DFT results

According to HSE06, Ac2Bi3Li4Rb2Sb [Cm] has a mass density of 5.836 g/cm³, an average nearest-neighbor distance ⟨d_NN⟩ of 3.086 Å, a cell parameter a of 21.02 Å, a b of 4.893 Å, a lattice parameter c of 8.469 Å and a conventional-cell β of 113.8 deg.

At the MACE-MPA-0 (machine-learned potential) level, a neutral vanadium monovacancy (v_V) (site 2 of 6) in C4SiV16 [C2/m] (42-atom cell, from the pure elements) shows a formation energy of 3.64 eV.

According to PBEsol, CdCu2SeSnTe3 [Cm] has a bulk modulus B_0 of 54 GPa.

At the BLYP level, an Ag-on-In substitution (Ag_In) in In2Zn [Fm-3m] (1 in 16) (remark: doubtful: it includes the strain energy of another functional's geometry) shows a substitution energy E_sub of 0.04 eV.

At the LDA level, a Cu-on-Cr substitution (Cu_Cr) in CrIn5Mg [P4/mmm] (1 in 4) shows a density of electronic states g(E) within roughly 0.4 eV on either side of the Fermi level of 0.449 states/eV per atom, a spin polarisation of the electronic states near the Fermi level of -2.34 %, a net spin magnetic moment per cell of 3.365 Bohr magnetons and a highest spin moment of any atom of 3.119 Bohr magnetons.

According to optB88-vdW, a Nb-on-Ta substitution (Nb_Ta) in Se2TaTe2Zr [P-3m1] (25% Nb) has a density of electronic states g(E) within roughly 0.4 eV on either side of the Fermi level of 0.404 states/eV per atom.

At the LDA level, the (11-20) surface of CdZn2S2Se [R3m] (9.8 Å film) shows a calculated E_g (direct) of 1.578 eV.

At the HSE06 level, a Li-on-Cu substitution (Li_Cu) in Co7CuNb3Ti [R3m] (1 in 4) shows a density of electronic states g(E) within roughly 0.4 eV on either side of the Fermi level of 0.666 states/eV per atom.

At the PBEsol+DMFT level, Cs2H6Pd [Fm-3m] shows a highest long-lived on-site d-electron moment in the paramagnetic (PM) phase of 0.028 Bohr magnetons and a largest instantaneous d-electron local moment of 0.832 Bohr magnetons.

According to r²SCAN+D3(BJ), a (101) slab of O2Sc4Sn3Y2 [I4/mmm] (12.8 Å film) has a density of electronic states g(E) within roughly 0.2 eV on either side of the Fermi level of 0.560 states/eV per atom.

At the optPBE-vdW level, Rh2Co3 [R-3m] shows a magnetic moment of 1.23 μ_B/atom.

According to PBEsol, GaNaO2 [Pna2_1] has a heat of formation of -1.90 eV per atom.

At the r²SCAN level, a Hf-on-Zr substitution (Hf_Zr) in N3TiVZr [P3m1] (1 in 4) (remark: doubtful: the cells may differ in a second way, such as a distortion that only some of them made, so their differences needn't come from the stated change) shows a cell parameter a of 3.065 Å, a lattice parameter c of 7.422 Å, a doped-site bond distance d_avg, averaged over the 6 nearest neighbours of 2.210 Å and a relative change in volume per atom of -0.108 %.

At the HSE06 level, a Pt-on-Cu substitution (Pt_Cu) in chalcopyrite CuGaSe2 [I-42d] (25% Pt) shows a calculated max. energy gap near E_F of 0.400 eV and a calculated energy gap between occupied and unoccupied states of 0.000 eV. Experiment gives undoped CuGaSe2 (chalcopyrite, I-42d) a band gap of 1.7 eV (direct).

According to PET-OMat-S (machine-learned potential), a neutral Pd vacancy (9-fold site) in Pd2Si [P4/nmm] (24-atom cell, Si-rich) has a formation energy of 0.92 eV.

At the HSE06 level, CoMn8 [I4/mmm] (remark: not the ground state; doubtful) shows a density of electronic states g(E) within roughly 0.4 eV on either side of the Fermi level of 0.778 states/eV per atom.

At the HSE06 level, a neutral Sc monovacancy (V_Sc) (site 2 of 3) in As6Sc5Ti [C2/m] (36-atom cell, from the pure elements) (remark: doubtful: it includes the strain energy of another functional's geometry) shows a formation energy of 4.38 eV.

At the HSE06 level, a (010) slab of Au5Pt [Cmmm] (17.9 Å film) shows a calculated electronic band gap of 0.00 eV.

At the PBEsol level, a (010) slab of CuSc2Se [Cmcm] (10.5 Å film) shows a surface energy σ of 0.47 J m⁻².

At the vdW-DF3-opt1 level, ScSiZr [P4/nmm] shows a density of electronic states g(E) within roughly 0.4 eV on either side of the Fermi level of 0.796 states/eV per atom.

At the r²SCAN level, a B-on-Ga substitution (B_Ga) (site 2 of 2) in AlGa4N5 [Imm2] (25% B) shows a calculated max. energy gap near E_F of 3.141 eV and a calculated energy gap between occupied and unoccupied states of 3.141 eV. Measurements on Al0.2Ga0.8N (alloy, P63mc) find an optical gap of 3.88 eV (film, 298 K, n-type, on sapphire, transmission cut-off near 320 nm, optical transmission).

At the OFR2 level, a neutral N vacancy (next to 4 In) in In2AlN2As [P3m1] (24-atom cell, from the pure elements) (remark: doubtful: it includes the strain energy of another functional's geometry) shows a formation energy of 1.60 eV.

According to r²SCAN, a neutral Ti vacancy (site 2 of 2) in Ti2IrO5 [C2/m] (48-atom cell) has a mean radial shift ⟨Δr⟩ of the defect's first neighbours (negative if inward) of 0.193 Å and a largest displacement of a host atom of 0.313 Å.

At the r²SCAN level, GeSi [Cm] shows a calculated E_g (direct) of 1.235 eV.

According to r²SCAN+D3(BJ), Rb4SSe [P4/mmm] (remark: doubtful) has a directionally averaged hole effective mass (harmonic mean) of 2.800 mₑ.

According to r²SCAN, GeO8SrV2 [C2/m] has a heat of formation of -2.61 eV per atom.

At the PBEsol level, NiPd2Zn [Fm-3m] shows a highest spin moment of any atom of 0.489 Bohr magnetons.

At the MACE-MPA-0 (machine-learned potential) level, a neutral interstitial H atom (H_i) in K2PtCl6-type Cl6HfRb2 (36-atom cell, from the pure elements) shows a formation energy of 1.56 eV.

According to PBEsol, a (0001) slab of Co3Mn [R-3m] (15.8 Å film) (remark: doubtful) has a density of electronic states g(E) within roughly 0.2 eV on either side of the Fermi level of 1.440 states/eV per atom and a spin polarisation of the electronic states near the Fermi level of 32.11 %.

At the PBEsol level, Re substituting for Al in Nb2AlC MAX phase [P63/mmc] (1 in 8) (remark: doubtful) shows a substitution energy E_sub of 2.12 eV.

According to PBEsol, a neutral Zr monovacancy (V_Zr) in Ga2Pd4ScZr [P-6m2] (32-atom cell, from the pure elements) has a formation energy of 3.50 eV.

According to r²SCAN, a Se-on-Te substitution (Se_Te) in Br4I2K2Te [I4/m] (1 in 4) has a cell parameter a of 7.590 Å, a lattice parameter c of 11.48 Å, a doped-site bond distance d_avg, averaged over the 6 nearest neighbours of 2.670 Å and a relative change in volume per atom of -1.520 %.